First-principles data

formula & method & remark & 200 °C forward rate constant, log10(k/s⁻¹) & 300 °C forward rate constant, log10(k/s⁻¹) & 400 °C forward rate constant, log10(k/s⁻¹) \\
\hline
cyclo[C(CH$_2$CH$_3$)CH$_2$CH$_2$CH$_2$CH]* + * → cyclo[C(CH$_2$CH$_3$)CH$_2$CH$_2$CHCH]* + H* on CoSi$_2$(110) (Co/Si-terminated) & harmonic transition-state theory on RPBE//rev-vdW-DF2 & the reactant is unbound in this method, so this means little & 5.5 & 6.8 & 7.8 \\